DFT results

At the PBE+D3(BJ) level, BiPbP12 [P-1] shows a calculated E<sub>g</sub> of 0.00 eV.